Calculated properties

hexagonal silicon carbide (SiC) (space group P63mc), Ge_C at the (4,4) quadruple Shockley stacking fault (4SSF) on (0001), polytype 4H, Zhdanov sequence running towards the Si face, q = 0, referenced to its cubic (k) site in the bulk by HSE06 on r2SCAN geometries (VASP) (remark: not checked against measurements) => site energy (0.9 Å from the fault's middle towards the cation face, in hexagonal stacking) 0.001 eV, site energy (1.6 Å from the fault's middle towards the anion face, in cubic stacking) 0.009 eV
cubic silicon (Si) (space group Fd-3m), Pt in an interstitial site at the intrinsic (111) stacking fault, q = 0, with respect to the lowest-energy site in the bulk by HSE06 on r2SCAN geometries (VASP) (remark: not checked against measurements) => site energy (0.0 Å from the fault's middle, beside 6 Si) -0.373 eV
hexagonal germanium (Ge) (space group P63/mmc), substitutional Te on the Ge site at the I3 (T2) (0001) stacking fault, charge state 0, relative to its bulk site by HSE06 on r2SCAN geometries (VASP) (remark: not checked against measurements; the cell has little or no gap; the charge may not stay on the guest; a lower structure may be missing) => site energy (1.2 Å from the fault's middle, in hexagonal stacking) 0.125 eV, site energy (2.1 Å from the fault's middle, in cubic stacking) -0.099 eV
cubic gallium arsenide (GaAs) (space group F-43m), P_As at the (111) extrinsic stacking fault, charge state 0, relative to its bulk site by HSE06 on r2SCAN geometries (VASP) (remark: not checked against measurements) => site energy (1.2 Å from the fault's middle towards the cation face, in cubic stacking) -0.001 eV, site energy (2.0 Å from the fault's middle towards the anion face, in hexagonal stacking) 0.006 eV
cubic aluminum (Al) (space group Fm-3m), substitutional Y on the Al site at the (111) intrinsic stacking fault, bulk site taken as the zero of energy by PBEsol on rescaled r2SCAN geometries (VASP) (remark: not checked against measurements) => site energy (1.2 Å from the fault's middle, in hexagonal stacking) -0.252 eV, site energy (3.5 Å from the fault's middle, in cubic stacking) -0.144 eV
cubic gallium phosphide (GaP) (space group F-43m), substitutional As on the Ga site at the (111) intrinsic stacking fault, charge state 0, relative to its bulk site by r2SCAN (VASP) (remark: not checked against measurements) => site energy (0.4 Å from the fault's middle towards the cation face, in hexagonal stacking) -0.196 eV, site energy (2.8 Å from the fault's middle towards the anion face, in hexagonal stacking) -0.040 eV, site energy (3.6 Å from the fault's middle towards the cation face, in cubic stacking) -0.124 eV, site energy (5.9 Å from the fault's middle towards the anion face, in cubic stacking) 0.005 eV, site energy (9.9 Å from the fault's middle towards the cation face, in cubic stacking) -0.004 eV
cubic scandium trialuminide (Al3Sc) (space group Pm-3m), substitutional Mg on the Al sublattice at an anti-phase boundary on (111), displacement vector 1/2[1-10], relative to its bulk site by r2SCAN (VASP) (remark: not checked against measurements) => site energy (1.1 Å from the fault's middle, beside 8 Al and 4 Sc) 0.093 eV, site energy (1.1 Å from the fault's middle, beside 9 Al and 3 Sc) -0.292 eV, site energy (3.5 Å from the fault's middle, beside 4 Sc and 8 Al) 0.090 eV, site energy (10.6 Å from the fault's middle, beside 4 Sc and 8 Al) -0.003 eV